harmonic transition-state theory on RPBE//rev-vdW-DF2 run on reaction Ru(dmpd)2* + O* → Ru(dmpd)* + CH3C(CH2)CHC(CH2)(CH3)O* on Ru(10-15), dmpd: 2,4-dimethylpentadienyl (remark: a much lower path may exist; only an estimate, as no saddle converged) finished: log10 of the forward rate constant in s⁻¹ at 200 °C, per site at unit coverages = -9.6, log10 of the forward rate constant in s⁻¹ at 300 °C, per site at unit coverages = -5.3, log10 of the forward rate constant in s⁻¹ at 400 °C, per site at unit coverages = -2.3, log10 k_b (s⁻¹ per site, unit coverages) at 300 °C = -12.2